First-principles data

| formula | symmetry | method | remark | result | experiment |
|---|---|---|---|---|---|
| BiBr | Pnma | r2SCAN+rVV10 | - | net magnetic moment μ 0.0 μB per atom | - |
| La2O12W3 | C2/c | r2SCAN meta-GGA | - | density ρ 6.56 g/cm³; ΔE vs. competing phases -4 meV per atom; E_coh per atom 6.74 eV/atom | density = 6570 kg/m³ |
| InRh3SbSn | P-6 | r2SCAN meta-GGA | - | V/N 20 A^3/atom | - |
| ClF3Hf | Cmcm | rev-vdW-DF2 | - | theoretical smallest direct gap 3.33 eV | - |
| Lu3Pb2ScTe2 | P3m1 | r2SCAN meta-GGA | - | net magnetic moment μ 0.0 μB per atom | - |
| Ni2ZrAl | Fm-3m | r2SCAN meta-GGA | - | formation energy -0.6 eV/atom | - |
| TcW4 | I4/m | DFT (PBE) | - | formation energy 0.0 eV/atom | - |
| GaLiO4Zn2 | Pmn21 | HSE06 hybrid DFT | - | theoretical energy gap 3.7 eV | - |
| AcAgO2 | R-3m | r2SCAN+rVV10 | - | static dielectric constant 10 | - |
| As5Na2S9Tl | P1 | r2SCAN+rVV10 | - | formation energy -0.4 eV/atom | - |
| BMo3P2Zr3 | P-62m | r2SCAN meta-GGA | - | degree of current spin polarization (negative when minority-spin dominated) 0.0 %; ωp,min over all directions 2.25 eV; maximum directional plasma frequency ωp,max 3.07 eV; ρ0λ 18.5 10⁻¹⁶ Ω m²; best-axis resistivity scaling figure of merit ρ0 × λ 13.0 10⁻¹⁶ Ω m²; worst-axis ρλ product 23.5 10⁻¹⁶ Ω m² | - |
| LiO6TaW | P42nm | HSE06 hybrid DFT | - | theoretical energy gap 3.2 eV | - |
| Ba10Cl3I9Te8 | P4 | r2SCAN+rVV10 with independent particles and HSE06's gap, where absorption reaches 1 per μm | by direct transitions alone, 0.04 eV above the indirect gap | photon energy at which the absorption coefficient reaches 1 μm⁻¹ 1.63 eV | - |
| BaCClNS | P21/m | HSE06 hybrid DFT | - | static dielectric constant 8 | - |
| Rh2Si2Th | I4/mmm | rev-vdW-DF2 | - | V/N 17 A^3/atom | - |
| CuPt-ordered AlAs2Ga | - | optB86b-vdW | - | density ρ 4.42 g/cm³; ΔE vs. competing phases 4 meV per atom | - |